Computed values

PET-OMAD-S (machine-learned potential) predicts that Sc₅ZrRh₆ (Cmmm, orthorhombic) has a Hill shear modulus of 42.84 GPa, a Young's modulus (Voigt–Reuss–Hill average) of 117.0 GPa, a Poisson's ratio ν_H in the Hill approximation of 0.365, a v_L (polycrystal) of 5.051 km/s, a polycrystalline transverse sound velocity of 2.329 km/s and a Θ_D (elastic) of 307.7 K.